According to r²SCAN+rVV10, C2H4 adsorbed on a free monolayer of WS2 (coverage 0.72 per nm², intact) has a smallest interatomic distance between non-bonded adsorbate C and surface S atoms of 3.50 Å, a largest change in carbon-hydrogen bond length on adsorption of 0.002 Å and a maximum change in C–C bond length upon adsorption of 0.001 Å.